First-principles data

ZrF4 adsorbed on Si-terminated ZrSi2(021) (axes c < a < b) | rev-vdW-DF2 | closest Zr(ads)–Si(surf) contact: 2.77 Å | nearest-neighbor distance from adsorbate Zr to surface Zr: 3.49 Å | closest F(ads)–Zr(surf) contact: 2.21 Å | largest Zr-F bond length inside the adsorbate: 2.10 Å
H(ads) on Rh(111) predosed with O to 9.9 atoms per nm², periodic surface cell of 1.01 square nanometres | RPBE//rev-vdW-DF2 (remark: the same calculation in rev-vdW-DF2 missed its lab check on clean surfaces; the search may have missed a lower arrangement of the layer) | energy of formation from H2(g): 0.14 eV | ΔΔE_ads vs. clean surface (positive = weaker binding): 0.51 eV
reaction EtCpH* → (EtCp)* + H* on Al/Ni-terminated NiAl(110), EtCpH: 1-ethylcyclopentadiene | r2SCAN+rVV10//rev-vdW-DF2 (remark: the same calculation in rev-vdW-DF2 missed its lab check) | activation energy from the adsorbed reactant: 0.58 eV | transition-state energy relative to the gas-phase reactant: -0.34 eV
the gas-phase ion-pair formation e⁻ + Mo(NMe2) → Mo⁺ + NMe2⁻ + e⁻ | CCSD(T)//ωB97X-D3(BJ) (remark: not checked against measurements) | 0 K thermochemical threshold energy: 8.81 eV
the gas-phase dissociative ionization e⁻ + C3H6 → CH3CCH2⁺ + H + 2 e⁻, parent molecule: propene | ωB97M-V//ωB97X-D3(BJ) | 0 K thermochemical threshold energy: 11.90 eV
gaseous FeI(CO), name: carbonyliodoiron | ωB97M-V//ωB97X-D3(BJ) | positive-ion energy change on relaxing from the neutral's geometry: -0.56 eV
amorphous mixed oxide of indium, gallium and zinc in the atomic proportions 1:3:2, Ga atom (bonded to 4 O; 3.24 Å from the defect) at an O vacancy holding one H (charge -1; as H on metal; the missing O was bonded to 2 Ga and 1 Zn; nearest metals Zn at 1.2 Å, Ga at 1.8 Å, Ga at 2.2 Å, Zn at 3.1 Å and Zn at 3.6 Å) | LAK on r2SCAN geometries (remark: such values missed their lab check; a learned potential made the glass; metals trap two of the electrons, and in HSE06 such forms are almost never as stable as charge +1; includes a lasting rearrangement of the glass) | ⁷¹Ga quadrupole coupling constant (C_Q): -18.2 MHz
NH2/NH-terminated β-Si3N4(0001) (6.0 NH2/nm², 6.0 NH/nm²), etch step (*N)2(*NH)Si(OH) + H2O(g) → (*N)2Si(OH)2···*NH2 (H2O adding across the Si-N back bond (to *NH), with a neighbouring group of the surface as the proton's relay), lateral cell size: 1.50 nm² | HSE06-D3(BJ)//r2SCAN+rVV10 with a ωB97M-V cluster correction (remark: r2SCAN+rVV10 missed its lab check on barriers) | ΔE‡ relative to the adsorbed reactants: 2.19 eV | transition-state energy minus the sum of the isolated reactant energies: 1.67 eV | back-reaction barrier: 0.61 eV
amorphous In-Ga-Zn oxide (In:Ga:Zn = 1:3:6), O atom (bonded to 1 Ga and 2 Zn; 2.67 Å from the defect) at interstitial H (charge -1; as H on metal; nearest metals Ga at 1.6 Å, Zn at 2.0 Å, Zn at 2.1 Å, Zn at 3.2 Å and Zn at 3.3 Å) | DFT-r2SCAN (remark: such values missed their lab check; a learned potential made the glass; usually not the lowest form at this charge; the sign means little, as η is near 1) | C_Q(¹⁷O): -4.66 MHz | quadrupolar asymmetry parameter ηQ: 0.93
low-density a-InGaZnO4 (ρ = 5.24 g/cm³), O atom (bonded to 1 In, 1 Ga and 2 Zn; to 1 In, 1 Ga and 1 Zn without the defect; 3.10 Å from the defect) at interstitial H (charge -1; as H on metal; nearest metals Zn at 1.7 Å, Zn at 1.8 Å, Ga at 3.3 Å, In at 3.5 Å and In at 3.6 Å) | DFT-r2SCAN (remark: not checked against measurements; a learned potential made the glass; usually not the lowest form at this charge; includes a lasting rearrangement of the glass; without the cell's charged background, about 0.2 eV higher per unit of positive charge; with the core hole its sign may differ) | initial-state O 1s core-level shift (CLS) from the mean O binding energy in the defect-free film: 0.41 eV | O 1s binding energy shift without final-state effects, relative to the same atom in the absence of the defect: 0.56 eV
reaction AlH2(EtCp)* → AlH2* + (EtCp)* on Al/Co-terminated CoAl(110) | harmonic transition-state theory on optB88-vdW//rev-vdW-DF2 (remark: the same calculation in rev-vdW-DF2 missed its lab check on barriers; the saddle has no imaginary mode on a rigid slab) | log10 kf(200 °C) in s⁻¹: 7.0 | log10 kf(300 °C) in s⁻¹: 8.1 | log10 kf(400 °C) in s⁻¹: 8.9 | lg(k_rev/s⁻¹) at 300 °C, site-normalised, unit coverages: 7.2 | log10 of the reactive uptake coefficient per gas-surface collision at T = 300 °C: 0.0
Al(N(CH3)2)3 adsorbed on a (110)-oriented, aluminum-terminated Al3Ta substrate | rev-vdW-DF2 | closest Al(ads)–Ta(surf) contact: 2.88 Å | nearest-neighbor distance from adsorbate Al to surface Al: 2.88 Å | closest N(ads)–Al(surf) contact: 2.01 Å | largest Al-N bond length inside the adsorbate: 2.04 Å | largest C-N bond length inside the adsorbate: 1.48 Å
clean (111) surface of aluminum, C atom (bonded to 3 H and C) of intact adsorbed EtOH, surface concentration Γ = 0.91 nm⁻² | RPBE ΔSCF on r2SCAN+rVV10 geometries (remark: not checked against measurements; the hole is probably overscreened in this small cell) | core-level C 1s binding-energy shift (relative to C bonded to 3 H and C in gaseous EtOH, after adding the adsorbate-free surface's work function): -0.74 eV
HfCoP (space group Pnma), r2SCAN structure, axes b < a < c | DFT-r2SCAN (remark: its Fermi surface is small, so slight doping could change this greatly) | (ρ₀λ)_a, constant mean free path: 212 ×10⁻¹⁶ Ω m² | ρ₀λ product along b (constant mean free path approximation): 109 ×10⁻¹⁶ Ω m² | c-axis ρ₀λ figure of merit in the constant-mean-free-path approximation: 164 ×10⁻¹⁶ Ω m² | ratio λ/⟨σ⟩ of mean free path to direction-averaged conductivity (constant λ): 150 ×10⁻¹⁶ Ω m²
wurtzite BeO (space group P63mc), Mo on Be's site | G₀W₀@r2SCAN + r2SCAN relaxation energies (remark: less sure for a partly filled d or f shell; the host's gap may be too narrow; not converged with the cell's size; not checked against measurements) | trap level Et − Ev (1+/0): 6.32 eV
Si dangling-bond defect backed by Ge, O and Si, one each, near the interface of HfO2/SiO2 on Si0.75Ge0.25(001) strained to Si, 0.6 Å into Si0.75Ge0.25 from interface 1 (top (001) face of Si0.75Ge0.25, in contact with SiO2) | HISS (remark: one site in one model; the same calculation in HSE06 failed its lab check on Si and SiC) | U_eff (q = 0): 1.10 eV
a free-standing (110) film of 12 cation layers cut from rock salt (Fm-3m) AlN, bare | r2SCAN+rVV10 (remark: not checked against measurements) | average cation Bader charge in cation layer 1 from the surface (averaged over both surfaces): 2.29 e | average cation Bader charge in cation layer 2 from the surface (averaged over both surfaces): 2.46 e | average cation Bader charge in cation layer 3 from the surface (averaged over both surfaces): 2.47 e | average cation Bader charge in cation layer 4 from the surface (averaged over both surfaces): 2.47 e | average cation Bader charge in cation layer 5 from the surface (averaged over both surfaces): 2.47 e | average cation Bader charge in cation layer 6 from the surface (averaged over both surfaces): 2.47 e
wurtzite ZnO, Y incorporated on the Zn sublattice, charge state +1, free-carrier scattering neglected, defect concentration 1 × 10²⁰ cm⁻³, directionally averaged | HSE06 (partly with r2SCAN force constants) + T-matrix and Boltzmann transport (remark: the same calculation in r2SCAN missed its lab check on dopants that give free carriers; the defect's scattering is probably a little low) | 200 K lattice thermal conductivity: 52.7 W/m-K | 400 K lattice thermal conductivity: 26.8 W/m-K | 600 K lattice thermal conductivity: 17.6 W/m-K
neon–niobium neutral-atom pair in isolation, lowest-energy state found, with respect to the isolated atoms | scalar-relativistic CCSD(T) (remark: not checked against measurements) | E_int at R = 1.3 Å: 19.93 eV | E_int at R = 1.4 Å: 12.93 eV | E_int at R = 1.5 Å: 8.369 eV | E_int at R = 1.6 Å: 5.457 eV | E_int at R = 1.8 Å: 2.146 eV | E_int at R = 2 Å: 0.833 eV
AlI2/Mo(111) adsorption system | rev-vdW-DF2 | q_ads (Bader): -0.20 e | ΔΦ_ads at an area of 1.2 nm² per adsorbate: 0.25 eV | highest adsorbate normal-mode frequency (harmonic approximation): 271 cm⁻¹
gaseous SiFBr3, name: tribromofluorosilane | ωB97M-V//ωB97X-D3(BJ) | Br 4p character of the added electron's orbital in the geometry-optimised anion: 46 % | Si 3s character of the added electron's orbital in the geometry-optimised anion: 30 % | Si 3p character of the added electron's orbital in the geometry-optimised anion: 17 % | fraction of the relaxed anion's excess-electron orbital outside the occupied free-atom shells: 4 % | root-mean-square (RMS) radius of the orbital occupied by the extra electron in the geometry-optimized anion: 2.3 Å
gaseous ZnMe(NHtBu), name: (tert-butylamido)(methyl)zinc | ωB97M-V//ωB97X-D3(BJ) | positive-ion energy change on relaxing from the neutral's geometry: -0.21 eV
amorphous InGaZnO4 capped with amorphous SiO2 (model no. 2), In atom (bonded to 5 O at 2.00 to 2.47 Å; 0.1 Å into the amorphous InGaZnO4 from the interface) in a stack | PBEsol ΔSCF on HSE06 geometries (remark: atoms' shifts narrowly missed their lab check; one small model of the interface) | In 3d core-level shift with respect to the mean binding energy in the a-InGaZnO4 interior: 0.43 eV | initial-state shift ΔEB of the In 3d level relative to its mean in the interior of the amorphous InGaZnO4: 0.16 eV | ΔBE(In 3d) from final-state screening (vs. a-InGaZnO4 interior average): 0.27 eV
polar orthorhombic (Pca21) HfO2 with Ce on 6.25% of the cation sites, (111) film, -1% biaxial strain, Hf30Ce2O64 SQS cell, homogeneous polarization switching via Pbcm with O crossing the cation planes | r2SCAN+rVV10 (remark: not checked against measurements) | energy barrier for polarization reversal: 158.2 meV per formula unit | energy of the polarization-reversed state with respect to the starting state, for a fixed dopant arrangement: 2.8 meV per formula unit | half the switched polarization along c: 68.2 μC/cm2 | out-of-plane spontaneous polarisation: 40.2 μC/cm2
shorted metal-ferroelectric-metal structure of Pca2_1 ZrO2(001) with Ta-terminated TaC(111) as top and bottom electrodes, 8-cation-layer film, NaCl-type TaC coherently strained to it, single domain, atomically abrupt interfaces, cubic fluorite as the polarization reference | RPBE on r2SCAN+rVV10 geometries (remark: the same calculation in HSE06 missed its lab check) | electron barrier height for polarization directed away from the interface: 0.79 eV | φBn at the interface where P points from the film into the electrode: 1.35 eV | hole Schottky barrier height with polarization pointing away from the interface: 3.17 eV | hole Schottky barrier height with polarization pointing toward the interface: 2.61 eV
dissociative (e,2e) reaction of gas-phase SnH2(NH2)2 leading to neutral SnH(NH2)2 and the H⁺ ion | B2GP-PLYP-D3(BJ)//ωB97X-D3(BJ) (remark: not checked against measurements) | 0 K thermochemical threshold energy: 16.53 eV
hexagonal MoP (space group P-6m2, no. 187), substrate-free layer, 1.75 nm thick, parallel to the (0001) plane, 11 atomic layers, P-terminated on both sides, T = 300 K, transport along [11-20] | PBEsol on rescaled r2SCAN geometries (remark: not checked against measurements) | ballistic conductance normalised to width: 11.8 G₀/nm | ballistic conductance per unit area: 0.527 ×10¹⁵ S/m² | (G_bal/A)/(G_bal/A)_bulk: 0.840 | (σ/τ)/(σ/τ)_bulk at equal constant τ: 0.524
hydrolytic cleavage of the germanium–sulfur bond of the GeS2 model compound GeH2(OH)-SGeH3 by H3O⁺ in aqueous acid, direct mechanism with no adduct intermediate, 3 additional explicit waters, etchant concentration 1 mol/L | ωB97M-V/C-PCM//B3LYP-D4 (remark: this method missed its lab check; the change with temperature is unreliable; probably too high, as the hydronium must stay beside the bond) | log10(k_Eyring/s⁻¹) per bond at 80 °C with 1 mol/L etchant: -3.9 | log10(k_Eyring/s⁻¹) per bond at 160 °C with 1 mol/L etchant: -2.6
α-AlF3(01-12) at its fivefold site, reaction AlI2* + F* + HI(g) → AlI3* + HF(g) at a top Al atom (originally bonded to 5 F), 1.92 nm² cell | r2SCAN+rVV10 (remark: not checked against measurements; a state may be metastable) | ΔE of ligand uptake: 1.76 eV
the reaction CH3C(O)CCHC(CCH)CH(CH)CH2* → CH3C(O)CCHC(CCH)CH(C)CH2* + H* on Ru(10-15) | optB88-vdW//rev-vdW-DF2 (remark: the same calculation in rev-vdW-DF2 missed its lab check) | activation energy from the adsorbed reactant: 0.40 eV
fragmentation of the vapor-phase THF complex Ru(CO)3(C4H8O) on electron capture into a Ru(CO)3⁻ ion and a THF molecule, thf: tetrahydrofuran | r2SCAN-D4//ωB97X-D3(BJ) (remark: not checked against measurements) | 0 K thermochemical threshold energy: -0.67 eV
cubic Ag (space group Fm-3m, no. 225), substrate-free layer, 1.23 nm thick, parallel to the (100) plane, 6 monolayers | PBEsol on rescaled r2SCAN geometries | electronic density of states at the Fermi energy, N(EF): 0.257 states/(eV atom)